| Formula | Symmetry | Case | Functional | Result |
|---|---|---|---|---|
| sapphire (Al2O3) | - | N–H complex (N_O–H_i), charge 0, C1 symmetry, local vibrational mode: the highest of 3, mainly a stretch of N-H | r²SCAN | KE(defect H)/KE(mode) 0.94; KE(defect N)/KE(mode) 0.06; angle of the mode eigenvector to the crystallographic c axis at the defect's hydrogen atom 45 deg |
| 4H-SiC | - | Mg–H complex (Mg_Si–H_i), 4H polytype, charge 0, C1 but nearly Cs symmetry, local vibrational mode: the highest of 3, mainly a stretch of C-H | r²SCAN | KE(defect H)/KE(mode) 0.94; mode KE fraction on one C (1.08 Å from defect H) 0.06; angle of the mode eigenvector to the crystallographic c axis at the defect's hydrogen atom 18 deg |
| Si | - | Pt–F complex (Pt_Si–F_i), charge 0, C1 but nearly Cs symmetry, local vibrational mode: the only one, mainly a stretch of Si-F | r²SCAN | KE(defect F)/KE(mode) 0.63; mode KE fraction on one Si (1.72 Å from defect F) 0.32; angle between ⟨111⟩ and the displacement of the defect F atom 2 deg |
| alpha-quartz SiO2 | P3221 | N–Na complex (N_O–Na_i), charge +1, C1 symmetry, local vibrational mode: the 2nd highest of 2, an asymmetric Si-N-Si stretch, in a phonon gap | r²SCAN | KE(defect N)/KE(mode) 0.34; fraction of the mode's kinetic energy on a nearby O atom (larger contribution of 2 such atoms) 0.25; mode kinetic energy fraction on the smaller contributor of 2 nearby O atoms 0.12; mode KE fraction on one Si (1.72 Å from defect N) 0.08; mode KE fraction on one Si (1.73 Å from defect N) 0.05; angle of the mode eigenvector to the crystallographic c axis at the defect's nitrogen atom 56 deg |
| β-Si3N4 | P63/m | C-for-Si substitution (C_Si), charge +1, Cs symmetry, local vibrational mode: the 2nd highest of 2 | r²SCAN | KE(defect C)/KE(mode) 0.60; fractional contribution to the mode's kinetic energy from the larger contributor of 2 nitrogen atoms 1.41 Å from the defect's carbon 0.10; fraction of the mode's kinetic energy on an N atom 1.41 Å from the defect's C (smaller fraction of 2 such atoms) 0.10; mode kinetic energy fraction on N at 1.38 Å from the defect's C 0.04; angle of the mode eigenvector to the crystallographic c axis at the defect's carbon atom 2 deg |
| monoclinic HfO2 | - | In–H complex (In_Hf–H_i), charge 0, C1 symmetry, local vibrational mode: the highest of 2, mainly a stretch of O-H | r²SCAN | KE(defect H)/KE(mode) 0.94; mode kinetic energy fraction on O at 0.97 Å from the defect's H 0.06 |